1. orthorhombic YSi3N5 in P212121, Ho-on-Y substitution, growth conditions most conducive to defect formation: r²SCAN with HSE06 band edges (remark: further charges may be stable) defect formation energy at the valence band maximum (q = 0) 0.13 eV
2. MgPd2PtO6 in Cmmm, interstitial Mg, in equilibrium with the phases into which the crystal would decompose: r²SCAN with HSE06 band edges (remark: further charges may be stable) defect formation energy at the valence band maximum (q = +2) 3.61 eV, defect formation energy at the valence band maximum (q = +1) 4.00 eV, defect formation energy at the valence band maximum (q = 0) 4.47 eV
3. orthorhombic Bi2O2(SeO4) in Ccce, C-on-O substitution, Wyckoff position 16i (0.16, 0.18, 0.41), chemical potentials set by the decomposition products: r²SCAN with HSE06 band edges (remark: further charges may be stable) defect formation energy at the valence band maximum (q = +2) 3.44 eV, defect formation energy at the valence band maximum (q = +1) 5.07 eV, defect formation energy at the valence band maximum (q = 0) 7.13 eV
4. LiTlHPO3 in C2, S on O's site, site 4c at 0.15 0.56 0.59, in equilibrium with the phases into which the crystal would decompose: r²SCAN+rVV10 with HSE06 band edges (remark: further charges may be stable) defect formation energy at the valence band maximum (q = +1) -0.39 eV, defect formation energy at the valence band maximum (q = 0) 0.83 eV